DFT results

Crystal; Space group; Theory; λ × mean-squared phonon energy from r2SCAN (SOC correction included, if any) [meV²]; Logarithmic moment ω_log of the Eliashberg spectral function at the r2SCAN level, after any spin-orbit correction [meV]; Superconducting thermodynamic critical field B_c at T = 0 K [mT]
orthorhombic Ru2BaGe2; Fddd; r²SCAN; 70; 13.6; 0